Calculated properties

Q: What does r²SCAN give for Si: the Si(001) surface with 1 Al and 2 O added, structure 8b07bf?
A: The energy difference ΔE with respect to the starting configuration is -2.42 eV.